When CsLaTe2 (No. 160) is calculated with PBEsol, the K0 is 26 GPa.

When Sc4PdAg (Cmmm) is calculated with MACE-MPA-0 (machine-learned potential), the VRH shear modulus G is 23.13 GPa, the isotropic Young's modulus in the Voigt–Reuss–Hill (VRH) scheme is 60.45 GPa, the νH is 0.307, the vL (polycrystal) is 4.033 km/s, the S-wave velocity of the polycrystalline material is 2.129 km/s and the θD from elastic constants is 255.3 K.